Calculations on SiO2 (silica) [No. 182] with PBE yield an a-axis lattice constant of 5.101 Å, a length of lattice vector c of 8.629 Å, a volumetric mass density of 2.053 g/cm³, an avg. NN distance r_NN of 1.620 Å and an average distance from Si to its 4 nearest neighbors of 1.622 Å. In the lab, it shows a = 5.01 Å (β-tridymite (intermediate)). In the lab, SiO2 (amorphous, fused quartz) shows a density of 2200 kg/m³, or 2.2 g/cm³ (298 K). With PBE, we obtain for substitutional platinum on the lithium site in AlLiK2H6 [No. 166] (1 out of 4) an a-axis lattice constant of 5.684 Å, a length of lattice vector c of 27.67 Å, an avg. dopant–NN distance (6 neighbors) of 1.782 Å and a volume change per atom of 3.728 %. With LDA, we obtain for substitutional phosphorus on the germanium site (site 8 of 9) in Ge9Si [No. 160] (11.1% P-doped) an a-axis lattice constant of 3.992 Å, a length of lattice vector c of 47.09 Å, an avg. dopant–NN distance (4 neighbors) of 2.360 Å and a volume change per atom of -1.012 %. With PBE, we obtain for substitutional cobalt on the copper site in CuRbTe [No. 129] (doped at 1 in 8, biaxially strained by +1% in the (001) plane) an a-axis lattice constant of 4.769 Å, a length of lattice vector c of 8.064 Å, an avg. dopant–NN distance (4 neighbors) of 2.721 Å and a volume change per atom of -0.057 %. With r²SCAN, we obtain for Al2In2BP5 [Cm] an a-axis lattice constant of 12.75 Å, a unit cell dimension b of 3.824 Å, a length of lattice vector c of 9.464 Å, a volumetric mass density of 3.675 g/cm³, an avg. NN distance r_NN of 2.254 Å and a β angle of the conventional unit cell of 118.4 deg. Calculations on Cu7InO4 [No. 10] with PBE yield an a-axis lattice constant of 4.421 Å, a unit cell dimension b of 5.939 Å and a length of lattice vector c of 6.834 Å. With PBE, we obtain for substitutional antimony on the tin site (site 2 of 2) in Sn2Si3Ge5 [No. 8] (1 out of 6) an a-axis lattice constant of 7.169 Å, a unit cell dimension b of 4.136 Å, a length of lattice vector c of 17.15 Å, an avg. dopant–NN distance (4 neighbors) of 2.717 Å and a volume change per atom of 0.504 %. Calculations on substitutional vanadium on the titanium site in pyrophanite (manganese titanate) (1 out of 8) with PBEsol yield an a-axis lattice constant of 5.061 Å, a length of lattice vector c of 14.08 Å, an avg. dopant–NN distance (6 neighbors) of 1.960 Å and a volume change per atom of -0.692 %. Calculations on Ge3Si5 [R3m] with PBE yield an a-axis lattice constant of 3.945 Å and a length of lattice vector c of 38.61 Å. Calculations on Sb substituting for Sn in SrSnP [P4/nmm] (25% Sb) with r²SCAN yield an a-axis lattice constant of 4.393 Å, a length of lattice vector c of 8.942 Å, a mean distance between the dopant and the closest atom of 2.455 Å and a volume change per atom of 0.129 %. With PBEsol, we obtain for substitutional silicon on the aluminum site (10-fold site) in Al9AuCoCa [No. 187] (1 out of 18) an a-axis lattice constant of 8.035 Å, a length of lattice vector c of 3.850 Å, an avg. dopant–NN distance (10 neighbors) of 2.741 Å and a volume change per atom of -0.747 %. Calculations on substitutional phosphorus on the silicon site (site 1 of 12) in SnGe3Si12 [No. 8] (1 out of 36) with PBEsol yield an a-axis lattice constant of 16.88 Å, a unit cell dimension b of 3.943 Å, a length of lattice vector c of 12.97 Å, an avg. dopant–NN distance (4 neighbors) of 2.343 Å and a volume change per atom of -0.608 %. Calculations on substitutional arsenic on the antimony site in AlSb (aluminum antimonide) [No. 216] (1 out of 16) with PBEsol yield an a-axis lattice constant of 6.125 Å, an avg. dopant–NN distance (4 neighbors) of 2.503 Å and a volume change per atom of -1.489 %. With r²SCAN, we obtain for Ru4GeSi3 [No. 146] an a-axis lattice constant of 6.680 Å and a length of lattice vector c of 8.286 Å. Calculations on MoW [No. 65] with PBEsol yield an a-axis lattice constant of 3.146 Å, a unit cell dimension b of 4.459 Å, a length of lattice vector c of 4.433 Å, a volumetric mass density of 14.95 g/cm³, an avg. NN distance r_NN of 2.718 Å and a min. internuclear distance of 2.718 Å. Calculations on Pb substituting for Au in Sc2Au2SnGe [P-4m2] (25% Pb) with r²SCAN yield an a-axis lattice constant of 4.667 Å, a length of lattice vector c of 6.363 Å, an avg. dopant–NN distance (8 neighbors) of 3.021 Å and a volume change per atom of 8.087 %.